With DFT-PBEsol, we obtain for NbMo intermetallic (space group Cmmm) a mean atomic volume of 16.2 A^3/atom.